First-principles data

Task: estimate the HSE06+BSE result for ZrSnO4 (P21/c).
Answer: refractive index at 589 nm with excitons 2.103

Task: estimate the HSE06+BSE result for Ga$_2$AlBN$_4$ (P$\bar{4}$2m) (sheared by +0.75% between the [100] and [001] axes).
Answer: refractive index at 589 nm with excitons 2.401

Task: estimate the HSE06+BSE result for Mg$_3$ZnO$_4$ (Pm$\bar{3}$m) (-1% (001) biaxial strain).
Answer: refractive index at 589 nm with excitons 1.861

Task: estimate the G0W0+BSE result for RbAlO$_2$ (rubidium aluminate) (I$\bar{4}$2d).
Answer: refractive index at 589 nm with excitons 1.681

Task: estimate the HSE06+BSE result for Y$_2$O$_2$Se (yttrium oxyselenide) (P$\bar{3}$m1).
Answer: refractive index at 589 nm with excitons 2.401

Q: What does HSE06+BSE give for MgGa$_2$GeN$_4$ (I$\bar{4}$2m)?
A: The refractive index at 589 nm with excitons is 2.349.

Q: What does HSE06+BSE give for BeZnO$_2$ (I$\bar{4}$2d) (+1% (100) biaxial strain)?
A: The refractive index at 589 nm with excitons is 1.963.

Q: What does HSE06+BSE give for tetragonal zirconium(IV) oxide (sheared by +3% between the [100] and [001] axes)?
A: The refractive index at 589 nm with excitons is 2.335.
When ZrO2 (tetragonal, P42/nmc) is measured, the refractive index is 2.05 (film, visible region, approximate).

Task: estimate the HSE06+BSE result for RbLuTe$_2$ (P6$_3$/mmc).
Answer: refractive index at 589 nm with excitons 3.085

Task: estimate the HSE06+BSE result for Al3BN4 (P-43m) (at 6 GPa).
Answer: refractive index at 589 nm with excitons 2.211

Q: What does HSE06+BSE give for MgZn5O6 (P-3m1) (+0.5% uniaxial strain along [0001])?
A: The refractive index at 589 nm with excitons is 2.101.

Q: What does HSE06+BSE give for AgTaO3 (Pm-3m)?
A: The refractive index at 589 nm with excitons is 2.473.

Task: estimate the HSE06+BSE result for B$_5$N$_4$P (I$\bar{4}$) (uniaxial ε_[001] = +2.4%, ε$_⊥$ = 0).
Answer: refractive index at 589 nm with excitons 2.408

Q: What does HSE06+BSE give for CsRbCaBrI3 (Imm2)?
A: The refractive index at 589 nm with excitons is 1.972.

Q: What does HSE06+BSE give for N$_2$H$_8$AtCl (F$\bar{4}$3m) (under 1.5 GPa pressure)?
A: The refractive index at 589 nm with excitons is 1.989.

Task: estimate the HSE06+BSE result for MgZnO2 (Cmmm) (at 3 GPa).
Answer: refractive index at 589 nm with excitons 1.903

Task: estimate the HSE06+BSE result for CsKBr$_2$ (Fm$\bar{3}$m).
Answer: refractive index at 589 nm with excitons 1.905

Task: estimate the HSE06+BSE result for CaSnO$_3$ (calcium metastannate) (R$\bar{3}$).
Answer: refractive index at 589 nm with excitons 2.016

Q: What does G0W0+BSE give for AgAlO2 (P63/mmc)?
A: The refractive index at 589 nm with excitons is 2.338.

Q: What does HSE06+BSE give for CdGa$_2$O$_4$ (cadmium gallium oxide) (Fd$\bar{3}$m) (same cell size and shape as ZnGa$_2$O$_4$)?
A: The refractive index at 589 nm with excitons is 2.006.

Task: estimate the G0W0+BSE result for GaAl$_3$N$_4$ (Amm2) (uniaxial strain ε = -1% along [100]).
Answer: refractive index at 589 nm with excitons 2.224

Q: What does HSE06+BSE give for Sn$_2$O$_3$ (ditin trioxide) (R$\bar{3}$)?
A: The refractive index at 589 nm with excitons is 2.413.

Task: estimate the HSE06+BSE result for HfZrO$_4$ (hafnium zirconate) (Pmn2$_1$) (uniaxial strain ε = -1.5% along [100]).
Answer: refractive index at 589 nm with excitons 2.423

Q: What does HSE06+BSE give for γ-Si3N4 (Fd-3m) (+2.4% uniaxial strain along [001])?
A: The refractive index at 589 nm with excitons is 2.269.
Experimentally, unstrained Si3N4 (phase not stated) has a refractive index of 2 (at 500 nm).